Computed values

- bare tungsten(110), reaction C4H7O* + H2O → butanal + OH* at a full inhibitor layer of butanal (bound by butanal → C4H7O* + ½ H2; 4.0 per nm²), A = 1.48 nm² per cell: RPBE//r2SCAN+rVV10 (remark: r2SCAN+rVV10 missed its lab check on layers' densities and losses) reaction energy before product desorption, relative to the separated reactants 0.46 eV